Computed values

## am-InGaZnO₄, O atom (bonded to 1 In, 2 Ga and 1 Zn; 3.36 Å from the defect) at an O vacancy holding one H (charge +1; as H on metal; the missing O was bonded to 1 In, 1 Ga and 2 Zn; nearest metals Ga at 2.0 Å, Zn at 2.2 Å, Zn at 2.4 Å, In at 3.0 Å and Ga at 3.1 Å)
HSE06 on r²SCAN geometries results
remark: such values missed their lab check; a learned potential made the glass; the sign means little, as η is near 1
¹⁷O quadrupolar coupling constant C_Q: 2.06 MHz